Simulation summary

* Co3Ni [P63/mmc]: r²SCAN+DMFT at 600 K with a fixed double counting, paramagnetic, with an assumed rate for phonons DMFT resistivity at 600 K 39 micro-ohm cm
* CaO₆Sr₂W [No. 14]: Boltzmann equation in the hybrid HSE06 κC/(κP + κC) at 300 K (phonon BTE, HSE06) 15.75 %, anisotropy factor κ_lat(max)/κ_lat(min) at T = 300 K from the BTE with the HSE06 hybrid functional 1.16, lattice contribution to the thermal conductivity at 300 K, minimized over direction (Boltzmann equation, HSE06 hybrid functional) 2.42 W/(m·K), mean fractional phonon linewidth ⟨Γ/ω⟩ at T = 300 K from HSE06 3.4 %, average lattice thermal conductivity at 300 K (HSE06) 2.6 W/(m·K)
* MoTi₂Zn(102) surface [No. 123]: r²SCAN+rVV10 surface formation energy 2.41 J m-2
* Ga2SiS [I-42d]: HSE06 calculated Eg (direct) 2.26 eV, calculated E_gap with SO coupling 2.10 eV